{"compound": "monoclinic HfO2", "space_group": "P21/c", "system": "Sn on Hf's site next to interstitial F", "method": "hybrid DFT (HSE06)", "remark": "Sn_Hf–F_i(+1) can rearrange into a lower defect; Sn_Hf–F_i(+1) is lower with its parts further apart; Sn_Hf–F_i can rearrange into a lower defect; shallow levels aren't counted", "highest stable charge [e]": 1}